DFT results

Ge (No. 227), compression ∥ [110], all other σ_ij = 0
functional: r2SCAN
Ge–Ge bond length (most elongated bond, 0% compressive strain): 2.460 angstrom
Ge–Ge bond length (most elongated bond, 0.8% compressive strain): 2.459 angstrom
Ge–Ge bond length (most elongated bond, 2% compressive strain): 2.458 angstrom
Ge–Ge bond length (most elongated bond, 4% compressive strain): 2.455 angstrom
Ge–Ge bond length (most elongated bond, 6% compressive strain): 2.452 angstrom
Ge–Ge bond length (most elongated bond, 8% compressive strain): 2.451 angstrom